Calculated properties

Formula	Symmetry	System	Method	Remark	Substitution energy E_sub [eV]
monoclinic AlNbO4	C2/m	Ta substituting for Nb, 1 in 6	r²SCAN	-	-0.5
In2Al2P3As	Fmm2	Ge substituting for As, 1 in 4	HSE06	doubtful: it includes the strain energy of another functional's geometry	2.2
LiCuGa2Se4	I-42m	Si substituting for Ga, 1 in 10	r2SCAN+D4	doubtful: it includes the strain energy of another functional's geometry	2.0
La₃TiAlS₇	No. 173	Sn at the Al position (SnAl), site fraction 1/4	PBEsol	-	2.8
Ba₃LaTa₂O₉	No. 164	Sb at the Ta position (SbTa), site fraction 1/6	HSE06	-	2.6
Cd3SbBr3	Pm	Hg substituting for Cd (site 1 of 3), 1 in 12	MACE-MPA-0+D3(BJ) (machine-learned potential)	-	0.4
SrPdZnGa	No. 160	Hf at the Sr position (HfSr), site fraction 1/8	rMS-RPBEl	doubtful: it includes the strain energy of another functional's geometry	1.7
CaMnF₆	No. 149	Sr at the Ca position (SrCa), site fraction 1/6	HSE06	-	-0.1
Rh2Pd	P-3m1	Au substituting for Pd, 1 in 9	PBEsol	-	0.2
D022 TaPd₃	-	Ag at the Pd position (AgPd) (site 2 of 2), site fraction 1/27	HSE06	-	1.4
Pb₆SSe₂Te₃	No. 156	Sb at the Pb position (SbPb) (site 1 of 6), site fraction 1/18	LDA	doubtful: it includes the strain energy of another functional's geometry	1.3
NbRu₂Al	No. 225	Pd at the Ru position (PdRu), site fraction 1/16	N12	-	1.0
MgB₄	No. 62	Au at the B position (AuB) (6-fold site), site fraction 1/32	r2SCAN+rVV10	-	4.1
TaMo₁₅	No. 221	Pb at the Mo position (PbMo) (site 2 of 4), site fraction 1/30	PBEsol	-	2.1
CsAgO	No. 139	Ni at the Ag position (NiAg), site fraction 1/12	r²SCAN	-	-0.4
Ag₂GaSnSe₄	No. 82	Li at the Ag position (LiAg) (site 1 of 2), site fraction 1/10	r²SCAN	-	-2.0
PtAuAgZn	No. 99	Mn at the Pt position (MnPt), site fraction 1/8	HSE06	-	0.2
B2 TiCo	No. 221	Cr at the Ti position (CrTi), site fraction 1/16	r²SCAN	-	0.7
ordered In₀.₁₂₅Ga₀.₈₇₅P	No. 38	N at the P position (NP) (site 3 of 4), site fraction 1/16	PET-OMat-S (machine-learned potential)	-	1.1
layered LiNbO₂	-	Cd at the Nb position (CdNb), site fraction 1/8	MACE-MPA-0 (machine-learned potential)	-	3.9
Na₃InCl₆	No. 146	Pb at the Na position (PbNa) (site 3 of 3), site fraction 1/9	N12	doubtful: it includes the strain energy of another functional's geometry	2.6
AgCuInGaSe₄	No. 82	Zn at the In position (ZnIn), site fraction 1/4	r2SCAN+D3(BJ)	-	0.4
Mn₄CrO₈	No. 12	Zn at the Mn position (ZnMn) (site 2 of 3), site fraction 1/8	r2SCAN+rVV10	not the ground state	1.0
RuFeTe₄	No. 10	Bi at the Te position (BiTe) (3-fold site), site fraction 1/16	MACE-MPA-0 (machine-learned potential)	-	0.6
Ag3PS4	Pmn21	In substituting for Ag (site 1 of 2), 1 in 12	rev-vdW-DF2	doubtful: it includes the strain energy of another functional's geometry	-0.1
Mg₄Y₅Ag	No. 123	La at the Y position (LaY) (site 3 of 3), site fraction 1/20	r²SCAN	-	0.1
CdSnZn₂Te₄	No. 82	Ga at the Cd position (GaCd), site fraction 1/4	r2SCAN+rVV10	doubtful: it includes the strain energy of another functional's geometry	1.0
Ga₄VO₈	No. 12	Sn at the Ga position (Sn_Ga) (4-fold site), site fraction 1/8	BLYP	doubtful: it includes the strain energy of another functional's geometry	2.7
bcc V	-	Lu on a lattice site (Lu_V), site fraction 1/32	optB88-vdW	doubtful: it includes the strain energy of another functional's geometry	1.8
ordered AlAs₀.₈Sb₀.₂	No. 8	S at the As position (SAs) (site 2 of 2), site fraction 1/12	PBEsol	-	0.1
Zn4S3Se	Cm	I substituting for S (site 1 of 6), 1 in 12	PBEsol	-	2.3
CaCo₅	No. 191	Hf at the Ca position (HfCa), site fraction 1/6	PBEsol	-	-1.5